HSE06-D3(BJ)//r2SCAN+rVV10 predicts that the reaction O-Al(OMe)2* + H2O → O-Al(OH)(OMe)* + MeOH (co-reactant's ligand exchange; following O-H* + Al(OMe)3 → O-Al(OMe)2* + MeOH; the grafted Al is bonded to one O and two OH of the surface) on hydroxylated α-Al$_2$O$_3$(0001) (15.3 bridging OH nm⁻²) (in-plane supercell area of 1.37 nm²) (remark: not checked against measurements) has an initial-state adsorption energy ΔE$_{ads}$ (negative if energetically favourable) of -0.63 eV, a ΔE$_{rxn}$ (separated reactants → separated products) of 0.07 eV, an overall reaction energy at the most favourable site found (isolated reactants → isolated products) of -0.04 eV, a ΔE (separated reactants → adsorbed products, before desorption) of -0.32 eV and a desorption energy of the gas-phase product of 0.39 eV.
HSE06 hybrid DFT predicts that a Si atom (bonded to 4 C at 1.79 to 1.90 Å; bonded to the added C; 5.8 Å into the 4H-SiC from the interface at the Si face (0001) of 4H-SiC) at interstitial C (charge 0; spin moment 2 μB; 6.8 Å into the 4H-SiC from the interface at the Si face (0001) of 4H-SiC) in a stack of 4H-SiC/SiO$_2$ heterostructure formed on the polar faces (remark: one small model of the interface) has an IAO atomic charge of silicon in the electronic ground state of 1.10 e.
r2SCAN + T-matrix and Boltzmann transport gives interstitial Al in diamond cubic Si (space group Fd-3m) (charge +2, 1 unpaired electron, no free-carrier scattering, 1e20 defects/cm³) (remark: this method missed its lab check on dopants that give free carriers; leaves out scattering by the defect's spin or reorientation) a thermal conductivity (lattice part, 200 K) of 176 W m⁻¹ K⁻¹, a thermal conductivity (lattice part, 400 K) of 81.4 W m⁻¹ K⁻¹ and a thermal conductivity (lattice part, 600 K) of 54.1 W m⁻¹ K⁻¹.
transition-state theory on HSE06-D3(BJ)//r2SCAN+rVV10 with a ωB97M-V cluster correction gives the etch step (*N)2(*NH)SiBr + HF(g) → (*N)2(*NH)SiF + HBr(g) (HF replacing Br) on β-Si3N4(0001) with 6.0 NH2 and 6.0 NH per nm² (1.50 nm² cell) (remark: r2SCAN+rVV10 missed its lab check on barriers) a decadic logarithm of the barrier-crossing rate constant in s⁻¹ from the adsorbed state at 25 °C of -15.7, a decadic logarithm of the barrier-crossing rate constant in s⁻¹ from the adsorbed state at 250 °C of -3.1 and a decadic logarithm of the barrier-crossing rate constant in s⁻¹ from the adsorbed state at 600 °C of 3.6.
r2SCAN meta-GGA gives an In atom (bonded to 5 O; 3.83 Å from the defect) at an O vacancy (charge 0; the missing O was bonded to 1 In, 2 Ga and 1 Zn; nearest metals In at 1.6 Å, Ga at 1.6 Å, Ga at 2.7 Å, Zn at 3.1 Å and Ga at 3.2 Å) in amorphous indium gallium zinc oxide with an atomic ratio of In:Ga:Zn = 3:2:1 (remark: not checked against measurements; a learned potential made the glass; the structure isn't a minimum in HSE06; with the core hole its sign may differ) an initial-state chemical shift of the In 1s binding energy from its mean in the defect-free film of 0.56 eV and an initial-state In 1s core-level shift (CLS) from the same atom's binding energy in the pristine structure of -0.28 eV.
r2SCAN-D4//ωB97X-D3(BJ) predicts that the gas-phase ligand exchange SiHCl3 + Si(CH3)3(N(CH3)2) → SiCl3N(CH3)2 + SiH(CH3)3 (remark: not checked against measurements) has a H(products) − H(reactants) at 298 K of -19.7 kJ/mol.
r2SCAN meta-GGA gives the V_Pd–Cl complex in Pd$_2$Si (space group P$\bar{6}$2m) (of the inequivalent Pd sites the lowest, Cl surrounded by 6 Pd and 5 Si, displaced host Si, vacancy formation counted, Cl$_2$ gas as Cl reference, pure palladium as reference for the removed Pd) (remark: not checked against measurements) a dissolution energy neglecting zero-point vibrations of 2.38 eV and a ZPE-corrected solution energy of 2.39 eV.
HSE06 hybrid DFT gives the zinc–hydrogen complex (Zn$_{\mathrm{Cu}}$–H$_{\mathrm{i}}$) in cuprite (Cu$_2$O) (ground-state structure at each charge state q) (remark: the supercell may bias an open shell's anisotropy; not checked against measurements) a CTL (+1/0) referenced to the valence band edge, cell volume changed hydrostatically by -1.5% of 0.571 eV, a CTL (+1/0) referenced to the valence band edge, cell volume changed hydrostatically by +1.5% of 0.570 eV, an E$_v$-referenced +1/0 charge-state transition energy at -2% biaxial strain in the (001) plane, most favourable orientation of 0.499 eV, an E$_v$-referenced +1/0 charge-state transition energy at +2% biaxial strain in the (001) plane, most favourable orientation of 0.468 eV, a thermodynamic transition level (+1/0) relative to the valence band maximum, uniaxial stress along [110] giving -1% strain, energetically preferred orientation of 0.553 eV and a thermodynamic transition level (+1/0) relative to the valence band maximum, uniaxial stress along [110] giving +1% strain, energetically preferred orientation of 0.556 eV.
r2SCAN with semicore states predicts that an O atom (bonded to 1 In and 2 Ga at 1.87 to 2.22 Å) in amorphous indium gallium zinc oxide with an atomic ratio of In:Ga:Zn = 4:1:1 (sample 6, generated by quenching, no defect introduced) (remark: such values missed their lab check; a learned potential made the glass) has a nuclear quadrupole coupling constant C_Q of ¹⁷O of 5.11 MHz.
r2SCAN meta-GGA predicts that V migration by the vacancy mechanism in Mo3Al (space group Pm-3n) (on Mo's site, paired with a vacancy of Mo) has a Q$_B$(V, TS) from Bader charge analysis of 0.58 e, a local magnetic moment on V in the transition state of 0 μ_B, a transition-state relaxation volume of -3.1 Å³, a d$_{min}$(V-Mo) at the TS of 2.42 Å and a d$_{min}$(V-Al) at the TS of 2.67 Å.
r2SCAN meta-GGA predicts that antimony substituting for magnesium (SbMg) in normal spinel MgAl$_2$O$_4$ has an antimony Bader net charge at a total defect charge of +3 of 2.93 e, an antimony Bader net charge at a total defect charge of +2 of 2.43 e, an antimony Bader net charge at a total defect charge of +1 of 2.01 e, an antimony Bader net charge at a total defect charge of 0 of 1.38 e and an antimony Bader net charge at a total defect charge of -1 of 0.75 e.
B2GP-PLYP-D3(BJ)//ωB97X-D3(BJ) gives gaseous Co(CO)2(NO)(thf) (name: dicarbonyl(nitrosyl)(tetrahydrofuran)cobalt) (remark: not checked against measurements) an adiabatic ionisation energy of 7.03 eV, an adiabatic electron affinity (anion is a weakly bound complex of fragments) of 1.11 eV and a vertical photodetachment energy of the anion (loosely associated fragments) of 2.00 eV.